Computed values

IrAuSe2 (space group R-3m), in the unit cell of AuIrS2; hybrid DFT (HSE06); mean distance to the closest neighbouring atom: 2.303 angstrom; Se-site bond length averaged over the 4 nearest neighbours: 2.354 angstrom
solid hydrogen peroxide (HO), (110) plane strained biaxially by +2.4%, remaining dimensions unchanged; HSE06+D3; mean distance to the closest neighbouring atom: 0.991 angstrom; minimum distance from H to its nearest neighbors: 0.991 angstrom; distance from H to its farthest first-shell neighbor: 0.991 angstrom
CoCaOS (space group Cmc21), +3% shear, axes [010] and [100]; DFT (r2SCAN); mean distance to the closest neighbouring atom: 2.071 angstrom; minimum distance from Ca to its nearest neighbors: 2.267 angstrom; distance from Ca to its farthest first-shell neighbor: 2.280 angstrom
ordered Al0.5Ga1.5Se3 (space group P1), in the unit cell of AlGa3S6; hybrid DFT (HSE06); mean distance to the closest neighbouring atom: 2.338 angstrom; average first-shell bond length around the Se site: 2.379 angstrom
SrRa2Br6 (space group P-62m), in the unit cell of Ba2SrBr6; DFT (r2SCAN); mean distance to the closest neighbouring atom: 3.268 angstrom; Ra-site bond length averaged over the 9 nearest neighbours: 3.421 angstrom
CdSb-type ZnAs, uniaxially strained by -2.4% along [010], zero transverse strain; DFT (r2SCAN); mean distance to the closest neighbouring atom: 2.428 angstrom; minimum distance from As to its nearest neighbors: 2.418 angstrom; distance from As to its farthest first-shell neighbor: 2.653 angstrom
beta′-MoO3 (space group P21/c), +2% biaxial strain in the (001) plane, other dimensions held; DFT-PBEsol; mean distance to the closest neighbouring atom: 1.766 angstrom; minimum distance from Mo to its nearest neighbors: 1.736 angstrom; distance from Mo to its farthest first-shell neighbor: 2.214 angstrom
CaCu2Sn (space group R-3m), on the lattice of CaPd2Sn; DFT (r2SCAN); mean distance to the closest neighbouring atom: 2.724 angstrom; Cu-site bond length averaged over the 10 nearest neighbours: 2.905 angstrom
AlGaIn2As4 (space group R3m), in the unit cell of In2GaAlP4; DFT (r2SCAN); mean distance to the closest neighbouring atom: 2.417 angstrom; As-site bond length averaged over the 4 nearest neighbours: 2.465 angstrom
PbHfGe2O8 (space group P2/m), in the unit cell of HfSnGe2O8; DFT (r2SCAN); mean distance to the closest neighbouring atom: 1.908 angstrom; Pb-site bond length averaged over the 6 nearest neighbours: 2.107 angstrom
L12-ordered CuAu3, +2.4% shear, axes [110] and [001]; DFT (r2SCAN); mean distance to the closest neighbouring atom: 2.812 angstrom; minimum distance from Cu to its nearest neighbors: 2.812 angstrom; distance from Cu to its farthest first-shell neighbor: 2.860 angstrom
Ga3PAs2 (space group P3m1), +1.5% uniaxial strain along [0001], other dimensions held; DFT (r2SCAN); mean distance to the closest neighbouring atom: 2.417 angstrom; minimum distance from As to its nearest neighbors: 2.441 angstrom; distance from As to its farthest first-shell neighbor: 2.480 angstrom
RhRuLaAs2 (space group I-4m2), in the unit cell of CaRuRhAs2; DFT-PBEsol; mean distance to the closest neighbouring atom: 2.580 angstrom; La-site bond length averaged over the 16 nearest neighbours: 3.258 angstrom
SnCdCu2Se3Te (space group Cm), (010) plane strained biaxially by -1.5%, remaining dimensions unchanged; DFT (r2SCAN); mean distance to the closest neighbouring atom: 2.468 angstrom; minimum distance from Sn to its nearest neighbors: 2.569 angstrom; distance from Sn to its farthest first-shell neighbor: 2.740 angstrom
CoMn2Ge (space group F-43m), +3% shear, axes [110] and [001]; DFT (r2SCAN) (remark: doubtful: the run may have ended in a false, metastable or unconverged electronic or spin state); mean distance to the closest neighbouring atom: 2.528 angstrom; minimum distance from Co to its nearest neighbors: 2.515 angstrom; distance from Co to its farthest first-shell neighbor: 2.644 angstrom
Sr2CuZn (space group R3m), on the lattice of Ba2CuZn; rVV10; mean distance to the closest neighbouring atom: 2.974 angstrom; Sr-site bond length averaged over the 6 nearest neighbours: 3.322 angstrom
SnAl2ZnN4 (space group I-4), in the unit cell of ZnGa2SnN4; DFT (r2SCAN); mean distance to the closest neighbouring atom: 1.961 angstrom; Al-site bond length averaged over the 4 nearest neighbours: 1.920 angstrom
InAuYLi (space group F-43m), in the unit cell of LiYAuAl; DFT (r2SCAN); mean distance to the closest neighbouring atom: 2.883 angstrom; In-site bond length averaged over the 8 nearest neighbours: 2.883 angstrom
anatase-type TaNO, (001) plane strained biaxially by +1.5%, remaining dimensions unchanged; DFT (r2SCAN); mean distance to the closest neighbouring atom: 1.956 angstrom; minimum distance from N to its nearest neighbors: 1.938 angstrom; distance from N to its farthest first-shell neighbor: 2.081 angstrom
HfAu2Rb2S4 (space group C222), in the unit cell of Rb2Ag2HfS4; hybrid DFT (HSE06); mean distance to the closest neighbouring atom: 2.703 angstrom; Au-site bond length averaged over the 4 nearest neighbours: 2.591 angstrom
Ir5Ta (space group Cmmm), (001) plane strained biaxially by +1.5%, remaining dimensions unchanged; DFT (r2SCAN); mean distance to the closest neighbouring atom: 2.735 angstrom; minimum distance from Ta to its nearest neighbors: 2.743 angstrom; distance from Ta to its farthest first-shell neighbor: 2.788 angstrom
ZnZr2Sn (space group I4/mmm), on the lattice of MgZr2Sn; DFT (r2SCAN); mean distance to the closest neighbouring atom: 3.085 angstrom; Zn-site bond length averaged over the 12 nearest neighbours: 3.131 angstrom
CrSe2 (space group Pa-3), in the unit cell of CrS2; DFT (r2SCAN); mean distance to the closest neighbouring atom: 2.383 angstrom; Se-site bond length averaged over the 4 nearest neighbours: 2.439 angstrom
VGe (space group P213), in the unit cell of RuGe; DFT (r2SCAN); mean distance to the closest neighbouring atom: 2.452 angstrom; V-site bond length averaged over the 13 nearest neighbours: 2.777 angstrom